First-principles data

Rh2 S3, (0001)-oriented film, approximately 8 Å thick | HSE06@PBE | E_vac − E_VBM 5.62 eV
O4 Ti1 Zr1 in P2/c, (001) surface, film thickness 7.7 Å | DFT (PBE) | E_vac − E_VBM 6.22 eV
monoclinic ZrO2, (100) surface, film thickness 5.1 Å | PBE0@PBE | E_vac − E_VBM 8.90 eV
1T-HfSe2, ultrathin sheet, 2-layer stack | PBE+D3(BJ) | E_vac − E_VBM 5.44 eV
Ge1 N2 Zn1 in R3m, (11-20) surface, film thickness 9.7 Å | r2SCANh | E_vac − E_VBM 5.86 eV
In2 Se1 Te1, ultrathin sheet | DFT (r2SCAN) (remark: doubtful) | E_vac − E_VBM 5.54 eV
Mg1 O6 Sr2 W1 in I4/m, (100) surface, film thickness 8.2 Å | DFT (PBEsol) | E_vac − E_VBM 5.50 eV
rhombohedral Al4C3 in R-3m, (10-11) surface, 14.4 Å film | hybrid DFT (HSE06) | E_vac − E_VBM 4.84 eV
cubic GaN, (110) surface, film thickness 6.4 Å | DFT (LDA) | E_vac − E_VBM 6.03 eV; vs measured: GaN (P63mc): ionisation energy 7.5 eV (p-type; sum of electron affinity and band gap)
Si, (111) surface, H-passivated thin film, t = 15.7 Å | HSEsol | E_vac − E_VBM 5.14 eV
O5 Ti1 W1 in Pmn2_1, (100) surface, film thickness 7.6 Å | DFT (PBE) | E_vac − E_VBM 6.92 eV
Au2 K1 Rb1 in Fm-3m, (110) surface, film thickness 14.5 Å | r2SCAN+rVV10 | E_vac − E_VBM 3.61 eV
Al1 As3 Ga1 In1 in Imm2, (010) surface, film thickness 6.2 Å | PBE0@PBE | E_vac − E_VBM 5.76 eV
Pb1 S1 Sn1 Te1 in Cm, (010) surface, film thickness 6.6 Å | hybrid DFT (HSE06) | E_vac − E_VBM 4.71 eV
Mn1 O1 S1 Zn1 in P3m1, (11-20) surface, film thickness 5.5 Å | DFT (PBE) | E_vac − E_VBM 4.56 eV
rutile SnO2, (100) surface, film thickness 12.0 Å | PBE+D3(BJ) | E_vac − E_VBM 7.98 eV; vs measured: SnO2 (P42/mnm): ionisation energy 8.6 eV
Al3 In1 N4 in Cm, (010) surface, film thickness 8.0 Å | hybrid DFT (HSE06) | E_vac − E_VBM 6.09 eV
Al1 Ga1 P2 in P3m1, (11-20) surface, film thickness 9.6 Å | DFT (PBEsol) | E_vac − E_VBM 5.64 eV
ScN, (001) film, about 11 Å thick, with In for the outermost Sc | hybrid DFT (HSE06) | E_vac − E_VBM 4.40 eV
RbCd4As3 in R-3m, (11-20) surface, 4.5 Å film | DFT (PBEsol) | E_vac − E_VBM 4.08 eV
Hg2SeTe in P3m1, (11-20) surface, 4.6 Å film | SCAN | E_vac − E_VBM 5.52 eV
gamma-CuI in F-43m, (110) surface, film thickness 10.6 Å | DFT (PBEsol) | E_vac − E_VBM 4.67 eV; vs measured: CuI (F-43m): ionisation energy 6 eV (photoemission threshold)
chlorargyrite (AgCl), (001) surface, film thickness 11.2 Å | DFT (PBE) | E_vac − E_VBM 5.63 eV; vs measured: AgCl (Fm-3m): ionisation energy 7.55 eV (UPS)
hexagonal LaCl3 in P6_3/m, (0001) surface, film thickness 6.6 Å | PW91 | E_vac − E_VBM 6.91 eV